- löllingite-type ruthenium diarsenide, pressure: 8 GPa: MACE-MPA-0 (machine-learned potential) lowest zone-center optical phonon frequency (negative if imaginary) 119.1 1/cm
- TiNbO4 (space group Cmmm): WC D(E) averaged from about 0.2 eV below to about 0.2 eV above E_F 0.553 states/eV per atom
- Ta2TiC2 (space group R-3m): PET-OMat-S (machine-learned potential) ΔE_f -0.76 eV per atom
- WTa3Se4Te4 (space group P3m1), [0001] axis strained uniaxially by +1.5%: LAK (remark: doubtful) D(E) averaged from about 0.4 eV below to about 0.4 eV above E_F 0.530 states/eV per atom
- Sr2SnRuO6 (space group I4/m): WC (remark: doubtful: it includes the strain energy of another functional's geometry) ΔE_f -2.12 eV per atom
- SnGeO4 (space group P21/c), biaxially strained by +0.75% in the (100) plane: DFT (PBE) lattice parameter a 5.527 Å, unit cell dimension b 4.728 Å, c-axis length 5.598 Å, density ρ 6.289 g/cc, ⟨d_NN⟩ 1.938 Å, minimum distance from Ge to its nearest neighbors 1.884 Å
- gamma-TiCu, [110] axis strained uniaxially by +0.75%: DFT (PBEsol) (remark: doubtful: the cell may not be fully relaxed) uniaxial stress (tension positive) 1.181 GPa
- Cd3Hg3Se2Te4 (space group P3m1): Stillinger-Weber (force field) bulk modulus K 46 GPa
- CdHgZn2S4 (space group Cm): DFT (PBE) hole effective mass m_h* harmonically averaged over directions 0.305 mₑ, G_H 22.18 GPa, Young's modulus (Voigt–Reuss–Hill average) 59.04 GPa, VRH Poisson's ratio 0.331, longitudinal wave speed c_L in a polycrystal 4.142 km s⁻¹
- GeSSe (space group P3m1): PBE+D3(BJ) bulk modulus K 38 GPa
- GeSi5N8 (space group Pm), biaxially strained by -1% in the (001) plane: PET-OMAD-S+D3(BJ) (machine-learned potential) volume 10.5 A^3/atom
- Ag2NiSn (space group Pm): WC (remark: doubtful: it includes the strain energy of another functional's geometry) ΔE_f 0.02 eV per atom